Calculated properties

At the HISS level, ordered Cd0.25Zn0.75S0.5Se0.5 [Pm] shows a polycrystalline transverse sound velocity of 2.422 km s⁻¹ and a Debye temperature from elastic constants of 286.2 K.
At the rSCAN level, ordered CaIn1.5Ga0.5Te4 [Pm] shows a theoretical energy band gap of 1.0 eV.
According to hybrid DFT (HSE06), ordered In0.25Al0.75Sb0.25As0.75 [P3m1] ((10-10)-plane biaxial strain: +3%) has a lowest Γ-point phonon frequency excluding acoustic modes (imaginary reported as negative) of 43.65 cm⁻¹.
At the r2SCAN+D3(BJ) level, Ca2Bi2O7 [C2/m] (in the Ca2V2O7 lattice) (remark: doubtful) shows a mean electronic dielectric constant ε_∞ of 4.600 and a mean long-wavelength refractive index of 2.145.
According to hybrid DFT (HSE06), BaAg2SnS4 [I222] (uniaxially strained by -3.6% along [010], zero transverse strain) has a theoretical minimum direct band gap of 2.076 eV, an energy difference ΔE with respect to the unstrained lattice of 4.623 meV/atom and a uniaxial stress (tension positive) of -1.757 GPa.
According to DFT (PBEsol), V4SiTe8 [F-43m] has a lowest Γ-point phonon frequency excluding acoustic modes (imaginary reported as negative) of 69.55 cm⁻¹.
According to QSGW, B2PSb [R3m] has a theoretical minimum direct band gap of 2.489 eV.
At the DFT (r2SCAN) level, Ag2CdSnSe4 [I-42m] ((110)-plane biaxial strain: +1.5%) shows a strain perpendicular to the (110) plane of -1.526 %.
According to hybrid DFT (HSE06), BaNiCu2 [R3m] has a compression modulus of 53 GPa.
According to DFT (PBEsol), Y3IrPd2Al3 [P-62m] has a compression modulus of 109 GPa.
According to hybrid DFT (HSE06), Ba2CaAu [Amm2] has a heat of formation of -0.3 eV/atom.
According to DFT (r2SCAN), LaIn2Ge2 [P-3m1] has a density of electronic states g(E) within roughly 0.2 eV on either side of the Fermi level of 0.380 states/eV per atom, a Drude plasma energy ħω_p averaged over directions of 3.619 eV, an intraband plasma frequency ω_p (E ∥ ab) of 4.312 eV, a Drude plasma frequency for light polarized along c of 1.456 eV, a directionally averaged resistivity–mean free path product of 24.24 10⁻¹⁶ Ω m² and a product of resistivity and electron mean free path in the ab plane of 17.65 10⁻¹⁶ Ω m².
At the DFT (r2SCAN) level, CoFe [R-3m] shows a magnetic moment of 2.4 Bohr magnetons per atom. As measured, CoFe (Pm-3m) has a saturation moment per atom of 2.42 μB (ordered alloy).
According to optPBE-vdW, Ti3Zn2Cd [Cmmm] (remark: doubtful) has a mean atomic volume of 17 Å³/atom.
According to DFT (r2SCAN), MnRuNiGa [I-4m2] has a mean atomic volume of 13 Å³/atom.
According to DFT (PBEsol), ordered Ba0.5Ca0.5AgAs [P-3m1] (remark: without LO-TO splitting) has a highest Γ-point phonon frequency of 198 cm⁻¹.